First-principles data

diamond cubic Si (Fd-3m), Hf migration by the interstitial mechanism, path: the lowest for long-range travel, charge 0 by HSE06 (remark: a change of spin could lower the barrier; the same calculation in r2SCAN missed its lab check) -> activation volume for migration (positive when the barrier increases with pressure) 11.0 Å^3, strain derivative of the migration barrier for biaxial strain in the (001) plane (tensile positive), minimum over orientations -100 meV/%, strain derivative of the migration barrier for biaxial strain in the (001) plane (tensile positive), maximum over orientations -55 meV/%, (∂Em/∂ε)_min over orientations, uniaxial stress along [110], tension positive -120 meV/%, upper limit over orientations of the slope of hopping barrier versus tensile strain, uniaxial loading along [110] 27 meV/%
alpha-quartz SiO2 (P3221), H migration by the interstitial mechanism, path: the lowest for long-range travel along one line, charge -1 by HSE06 (remark: a rival form or path lies close; not checked against measurements) -> activation volume for migration (positive when the barrier increases with pressure) -6.2 Å^3, ∂Em/∂ε_biax in the (001) plane, tensile strain positive 42 meV/%, (∂Em/∂ε)_min over orientations, uniaxial stress along [100], tension positive 16 meV/%, upper limit over orientations of the slope of hopping barrier versus tensile strain, uniaxial loading along [100] 28 meV/%
diamond-cubic Ge, migration of the Mn interstitial, path: the lowest for long-range travel, charge +2 by HSE06 (remark: the same calculation in r2SCAN missed its lab check) -> activation volume for migration (positive when the barrier increases with pressure) 4.8 Å^3, ∂Em/∂ε_biax in the (001) plane, tensile strain positive -28 meV/%, (∂Em/∂ε)_min over orientations, uniaxial stress along [110], tension positive -22 meV/%, upper limit over orientations of the slope of hopping barrier versus tensile strain, uniaxial loading along [110] -5 meV/%
cubic GaAs, migration of the N interstitial, path: the lowest for long-range travel, charge 0 by r²SCAN (remark: this method missed its lab check) -> activation volume for migration (positive when the barrier increases with pressure) 1.5 Å^3, strain derivative of the migration barrier for biaxial strain in the (001) plane (tensile positive), minimum over orientations -50 meV/%, strain derivative of the migration barrier for biaxial strain in the (001) plane (tensile positive), maximum over orientations 77 meV/%, (∂Em/∂ε)_min over orientations, uniaxial stress along [110], tension positive -32 meV/%, upper limit over orientations of the slope of hopping barrier versus tensile strain, uniaxial loading along [110] 43 meV/%
3C-SiC, migration of the N interstitial, path: the lowest for long-range travel, charge 0 by r²SCAN (remark: a rival form or path lies close; not checked against measurements) -> activation volume for migration (positive when the barrier increases with pressure) -3.0 Å^3, strain derivative of the migration barrier for biaxial strain in the (001) plane (tensile positive), minimum over orientations -70 meV/%, strain derivative of the migration barrier for biaxial strain in the (001) plane (tensile positive), maximum over orientations 313 meV/%, (∂Em/∂ε)_min over orientations, uniaxial stress along [110], tension positive -46 meV/%, upper limit over orientations of the slope of hopping barrier versus tensile strain, uniaxial loading along [110] 242 meV/%
cubic Y2O3 (Ia-3), migration of the C interstitial, path: the lowest for long-range travel, charge +4 by PBEsol (remark: a rival form or path lies close; not checked against measurements) -> activation volume for migration (positive when the barrier increases with pressure) -3.3 Å^3, strain derivative of the migration barrier for biaxial strain in the (001) plane (tensile positive), minimum over orientations -59 meV/%, strain derivative of the migration barrier for biaxial strain in the (001) plane (tensile positive), maximum over orientations 82 meV/%, (∂Em/∂ε)_min over orientations, uniaxial stress along [110], tension positive -43 meV/%, upper limit over orientations of the slope of hopping barrier versus tensile strain, uniaxial loading along [110] 84 meV/%
α-Ti, vacancy-mediated W diffusion on the Ti sublattice, path: the lowest for long-range travel within one plane by PBEsol (remark: a rival form or path lies close; this method missed its lab check) -> activation volume for migration (positive when the barrier increases with pressure) -1.9 Å^3, ∂Em/∂ε_biax in the (001) plane, tensile strain positive -15 meV/%, (∂Em/∂ε)_min over orientations, uniaxial stress along [100], tension positive -64 meV/%, upper limit over orientations of the slope of hopping barrier versus tensile strain, uniaxial loading along [100] 67 meV/%
ordered Hf0.5Zr0.5O2 (Pc), migration of the N interstitial, an ordered alloy, path: the lowest for long-range travel along one line, charge -3 by r²SCAN (remark: a rival form or path lies close; not checked against measurements) -> activation volume for migration (positive when the barrier increases with pressure) -3.1 Å^3, ∂Em/∂ε_biax in the (001) plane, tensile strain positive 145 meV/%, strain derivative of the migration barrier for uniaxial stress along [100] (tensile strain positive) 74 meV/%
wurtzite GaN, migration of the S interstitial, path: the lowest for long-range travel within one plane, charge 0 by r²SCAN (remark: a rival form or path lies close; not checked against measurements) -> activation volume for migration (positive when the barrier increases with pressure) -0.5 Å^3, ∂Em/∂ε_biax in the (001) plane, tensile strain positive -24 meV/%, (∂Em/∂ε)_min over orientations, uniaxial stress along [100], tension positive -43 meV/%, upper limit over orientations of the slope of hopping barrier versus tensile strain, uniaxial loading along [100] 62 meV/%
MnP-type NiSi, vacancy-mediated Au diffusion on the Ni sublattice, path: the lowest for long-range travel along one line by PBEsol (remark: a rival form or path lies close; not checked against measurements) -> activation volume for migration (positive when the barrier increases with pressure) 3.1 Å^3, ∂Em/∂ε_biax in the (001) plane, tensile strain positive -14 meV/%, strain derivative of the migration barrier for uniaxial stress along [100] (tensile strain positive) 7 meV/%
o-HfO2 (Pca21), vacancy-mediated S diffusion on the O sublattice, path: the lowest for long-range travel along one line, charge +2 by r²SCAN (remark: a rival form or path lies close; not checked against measurements) -> activation volume for migration (positive when the barrier increases with pressure) 5.0 Å^3, ∂Em/∂ε_biax in the (001) plane, tensile strain positive -199 meV/%, strain derivative of the migration barrier for uniaxial stress along [100] (tensile strain positive) -93 meV/%
fcc Ir (Fm-3m), Nb migration by the vacancy mechanism, path: the lowest for long-range travel, on Ir's site, paired with a vacancy of Ir by RPBE (remark: a rival form or path lies close; the same calculation in PBEsol missed its lab check) -> activation volume for migration (positive when the barrier increases with pressure) 3.6 Å^3, strain derivative of the migration barrier for biaxial strain in the (111) plane (tensile positive), minimum over orientations -159 meV/%, strain derivative of the migration barrier for biaxial strain in the (111) plane (tensile positive), maximum over orientations -64 meV/%, (∂Em/∂ε)_min over orientations, uniaxial stress along [100], tension positive -187 meV/%, upper limit over orientations of the slope of hopping barrier versus tensile strain, uniaxial loading along [100] 68 meV/%
zinc-blende InP, vacancy-mediated Ti diffusion on the In sublattice, path: the lowest for long-range travel, charge -2 by HSE06 (remark: the same calculation in r2SCAN missed its lab check) -> activation volume for migration (positive when the barrier increases with pressure) 0.4 Å^3, strain derivative of the migration barrier for biaxial strain in the (001) plane (tensile positive), minimum over orientations -46 meV/%, strain derivative of the migration barrier for biaxial strain in the (001) plane (tensile positive), maximum over orientations 71 meV/%, (∂Em/∂ε)_min over orientations, uniaxial stress along [110], tension positive -29 meV/%, upper limit over orientations of the slope of hopping barrier versus tensile strain, uniaxial loading along [110] 48 meV/%
InGaZnO4 (P2/m), As migration by the interstitial mechanism, with its cations ordered, path: the lowest for long-range travel along one line, charge +3 by r²SCAN (remark: a rival form or path lies close; not checked against measurements) -> activation volume for migration (positive when the barrier increases with pressure) 0.4 Å^3, ∂Em/∂ε_biax in the (001) plane, tensile strain positive -159 meV/%, strain derivative of the migration barrier for uniaxial stress along [100] (tensile strain positive) -65 meV/%
hcp Ru (P63/mmc), N migration by the interstitial mechanism, path: the lowest for long-range travel along one line by r²SCAN (remark: a rival form or path lies close; the same calculation in PBEsol missed its lab check) -> activation volume for migration (positive when the barrier increases with pressure) 2.1 Å^3, ∂Em/∂ε_biax in the (001) plane, tensile strain positive -227 meV/%, strain derivative of the migration barrier for uniaxial stress along [100] (tensile strain positive) -84 meV/%
bixbyite Sc2O3, vacancy-mediated B diffusion on the Sc sublattice, path: the lowest for long-range travel, charge -3 by PBEsol (remark: a rival form or path lies close; not checked against measurements) -> activation volume for migration (positive when the barrier increases with pressure) -0.9 Å^3, strain derivative of the migration barrier for biaxial strain in the (001) plane (tensile positive), minimum over orientations -120 meV/%, strain derivative of the migration barrier for biaxial strain in the (001) plane (tensile positive), maximum over orientations 205 meV/%, (∂Em/∂ε)_min over orientations, uniaxial stress along [110], tension positive -61 meV/%, upper limit over orientations of the slope of hopping barrier versus tensile strain, uniaxial loading along [110] 103 meV/%
bcc W, W diffusion via vacancies, path: a nearest-neighbour hop by r²SCAN (remark: a loosely converged saddle; the same calculation in PBEsol missed its lab check) -> activation volume for migration (positive when the barrier increases with pressure) 0.8 Å^3, strain derivative of the migration barrier for biaxial strain in the (110) plane (tensile positive), minimum over orientations -74 meV/%, strain derivative of the migration barrier for biaxial strain in the (110) plane (tensile positive), maximum over orientations 38 meV/%, strain derivative of the migration barrier for uniaxial stress along [100] (tensile strain positive) -7 meV/%
fluorite CaF2, migration of the As interstitial, path: the lowest for long-range travel within one plane, charge -1 by PBEsol (remark: a rival form or path lies close; not checked against measurements) -> activation volume for migration (positive when the barrier increases with pressure) -0.5 Å^3, strain derivative of the migration barrier for biaxial strain in the (001) plane (tensile positive), minimum over orientations -49 meV/%, strain derivative of the migration barrier for biaxial strain in the (001) plane (tensile positive), maximum over orientations 41 meV/%, (∂Em/∂ε)_min over orientations, uniaxial stress along [110], tension positive -91 meV/%, upper limit over orientations of the slope of hopping barrier versus tensile strain, uniaxial loading along [110] 66 meV/%
wurtzite AlN, migration of the Mg interstitial, path: the lowest for long-range travel within one plane, charge +2 by r²SCAN (remark: a rival form or path lies close; not checked against measurements) -> activation volume for migration (positive when the barrier increases with pressure) 1.4 Å^3, ∂Em/∂ε_biax in the (001) plane, tensile strain positive -41 meV/%, (∂Em/∂ε)_min over orientations, uniaxial stress along [100], tension positive -50 meV/%, upper limit over orientations of the slope of hopping barrier versus tensile strain, uniaxial loading along [100] 18 meV/%
zinc-blende Si0.5Ge0.5, migration of the P interstitial, an ordered alloy, path: the lowest for long-range travel, charge -1 by HSE06 (remark: a rival form or path lies close; not checked against measurements) -> activation volume for migration (positive when the barrier increases with pressure) 0.3 Å^3, strain derivative of the migration barrier for biaxial strain in the (001) plane (tensile positive), minimum over orientations -102 meV/%, strain derivative of the migration barrier for biaxial strain in the (001) plane (tensile positive), maximum over orientations 196 meV/%, (∂Em/∂ε)_min over orientations, uniaxial stress along [110], tension positive -58 meV/%, upper limit over orientations of the slope of hopping barrier versus tensile strain, uniaxial loading along [110] 122 meV/%
zinc-blende GaP (F-43m), migration of the Al interstitial, path: the lowest for long-range travel, charge +1 by r²SCAN (remark: a rival form or path lies close; not checked against measurements) -> activation volume for migration (positive when the barrier increases with pressure) 2.7 Å^3, ∂Em/∂ε_biax in the (001) plane, tensile strain positive -17 meV/%, (∂Em/∂ε)_min over orientations, uniaxial stress along [110], tension positive -47 meV/%, upper limit over orientations of the slope of hopping barrier versus tensile strain, uniaxial loading along [110] 30 meV/%
C (Fd-3m), F migration by the interstitial mechanism, path: the lowest for long-range travel, charge -1 by DD-r2SCAN (remark: depends on the cell's size; a rival form or path lies close; the same calculation in r2SCAN missed its lab check) -> activation volume for migration (positive when the barrier increases with pressure) -0.7 Å^3, strain derivative of the migration barrier for biaxial strain in the (001) plane (tensile positive), minimum over orientations -36 meV/%, strain derivative of the migration barrier for biaxial strain in the (001) plane (tensile positive), maximum over orientations 189 meV/%, (∂Em/∂ε)_min over orientations, uniaxial stress along [110], tension positive -102 meV/%, upper limit over orientations of the slope of hopping barrier versus tensile strain, uniaxial loading along [110] 290 meV/%
sinoite (Si2N2O), migration of the H interstitial, path: the lowest for long-range travel along one line, charge +1 by PBEsol (remark: a rival form or path lies close; not checked against measurements) -> activation volume for migration (positive when the barrier increases with pressure) 4.6 Å^3, ∂Em/∂ε_biax in the (001) plane, tensile strain positive -50 meV/%, strain derivative of the migration barrier for uniaxial stress along [100] (tensile strain positive) 11 meV/%
C54 TiSi2 (Fddd), vacancy-mediated Ge diffusion on the Ti sublattice, path: the lowest for long-range travel along one line by r²SCAN (remark: a rival form or path lies close; not checked against measurements) -> activation volume for migration (positive when the barrier increases with pressure) 13.8 Å^3, ∂Em/∂ε_biax in the (001) plane, tensile strain positive -178 meV/%, strain derivative of the migration barrier for uniaxial stress along [100] (tensile strain positive) -46 meV/%